{"formula": "TiPtCoAl", "sg": "P4mm", "xc": "PBEsol", "remark": "without LO-TO splitting", "highest zone-center phonon [cm-1]": 398}
{"formula": "CaRh2Ge2", "sg": "I4/mmm", "xc": "PET-OMAD-S (machine-learned potential)", "elastic constant C44 [GPa]": 49.44, "Poisson's ratio (Hill average)": 0.293, "longitudinal speed of sound in a polycrystal [km/s]": 4.916, "transverse speed of sound in a polycrystal [km/s]": 2.661, "elastic Debye temperature [K]": 340.7}